PBE+D3(BJ) gives TaWS4 (P-6m2) a lattice parameter a of 3.228 Å, a c-axis lattice parameter of 12.03 Å, a density ρ of 7.542 g cm⁻³ and an average nearest-neighbor distance of 2.437 Å.

PW91 predicts that BaSnCO (P3m1) (on the lattice of BaGeCO) has a theoretical bandgap energy of 1.02 eV.

GGA-PBEsol predicts that Ba2 Cu2 La1 O8 V1 (P4/mmm, no. 123) (remark: doubtful) has a density of states N(E) averaged over approximately E_F ± 0.4 eV of 0.189 states/eV per atom.

GGA-PBEsol gives S2 Zr1 (Pca21, no. 29) (-1.5% [100] uniaxial strain) a hole effective mass m_h* harmonically averaged over directions of 0.409 m0, an E(ε) − E(0) of 2.036 meV atom⁻¹ and a longitudinal stress in uniaxial tension (+) or compression (−) of -2.230 GPa.